DFT results

Calculations on In4PAsSb2 [P3m1, No. 156] with PET-OMat-S (machine-learned potential) yield a G_VRH of 20.05 GPa, a VRH Young's modulus of 51.83 GPa, an elastic stiffness coefficient c11 of 69.51 GPa, an elastic stiffness coefficient c12 of 31.57 GPa, an elastic stiffness coefficient c13 of 22.14 GPa and an elastic stiffness coefficient c33 of 84.49 GPa.

With r²SCAN, we obtain for Mg3Y2La [P4/mmm, No. 123] a K_0 of 39 GPa.

With rMGGAC, we obtain for GeSi5 [Imm2, No. 44] (+1% uniaxial strain parallel to [001]) a calculated minimum vertical band gap of 1.605 eV.

Calculations on double perovskite strontium aluminum niobate ((111) in-plane biaxial strain of +1%) with LC-ωPBE yield a calculated band gap of 10.01 eV.

Calculations on FeNiSi2 [P4/mmm, No. 123] with HSE yield a mean density of states in a window of roughly ±0.2 eV centred on E_F of 0.152 states/eV per atom, a spin polarization near the Fermi level of 4.90 %, a G_VRH of 37.41 GPa, a VRH Young's modulus of 105.6 GPa, an elastic stiffness coefficient c11 of 269.6 GPa and an elastic stiffness coefficient c12 of 168.0 GPa.

With mBEEF, we obtain for MgCuO2 [Cmme, No. 67] (uniaxial strain ∥ [010]: +3%, transverse dimensions constant) a mean density of states in a window of roughly ±0.2 eV centred on E_F of 0.262 states/eV per atom.

Calculations on Pt8NiPd [P4/m, No. 83] with EAM (force field) (remark: without LO-TO splitting) yield a top zone-centre optical mode of 192 cm^-1.

Calculations on VAuGa2 [P4/mmm] with r²SCAN-L yield a ΔH_f of -0.07 eV per atom.

With LDA, we obtain for Sc3GaAlN5 [I4mm, No. 107] a calculated band gap of 0.15 eV.

With HISS, we obtain for HgPb3STe3 [R3m, No. 160] a volume per atom of 40.3 Å³/atom.

With HSE, we obtain for Si5GeSn4 [I-4m2, No. 119] (4 GPa) a volumetric strain of -5.098 %.

Calculations on Ni2Zn2Ge [P-3m1] with r²SCAN yield a lowest Γ-point phonon frequency excluding acoustic modes (imaginary reported as negative) of 122.8 cm^-1.

Calculations on W2Si [I4/mcm, No. 140] with GGA-PBEsol yield a ρ_0 × λ (∥ c) of 6.315 10⁻¹⁶ Ω m².

With SevenNet-l3i5 (machine-learned potential), we obtain for BaCaOS [P63mc, No. 186] an elastic stiffness coefficient c44 of 18.32 GPa, a ν (Hill average) of 0.340, an aggregate compressional wave velocity V_P of 4.398 km/s, a polycrystalline transverse sound velocity of 2.166 km/s and a Debye characteristic temperature from elastic data of 242.8 K.

Calculations on CaYPt2 [Amm2, No. 38] with SCAN+rVV10 yield a calculated band gap of 0.00 eV.

Calculations on Nb2MoZn [P4/mmm, No. 123] with PBEsol+DMFT yield a maximum long-time d-shell magnetic moment in the paramagnetic phase of 0.082 Bohr magnetons, an instantaneous d-shell moment (maximum over sites) of 1.758 Bohr magnetons and a ratio of the quasiparticle effective mass to the band mass of 1.096.

With LDA, we obtain for Al2Ga2TeSe2S [Pm] a K_0 of 29 GPa.

With LDA, we obtain for GaAlAsSb [Pmm2, No. 25] a volume per atom of 25.1 Å³/atom.

Calculations on Cs2NaInBr3Cl3 [Fmm2] with TM yield a volume per atom of 31.1 Å³/atom.

Calculations on ScPdAg4 [F-43m, No. 216] with vdW-DF2 yield a mean density of states in a window of roughly ±0.2 eV centred on E_F of 0.799 states/eV per atom.

Calculations on Sr2AgAuPd2Si4 [C222, No. 21] with GGA-PBEsol yield a calculated band gap of 0.00 eV.

With LDA (VWN), we obtain for MnNiPdO6 [P312, No. 149] a calculated band gap of 0.39 eV.

Calculations on Hf2TaNbC4 [Pmm2, No. 25] with GGA-PBEsol (remark: without LO-TO splitting) yield a top zone-centre optical mode of 661 cm^-1.

With r²SCAN, we obtain for CaLaAgGa [F-43m, No. 216] a mean density of states in a window of roughly ±0.2 eV centred on E_F of 0.607 states/eV per atom and a ⟨v_F⟩ of 4.712 10⁵ m/s.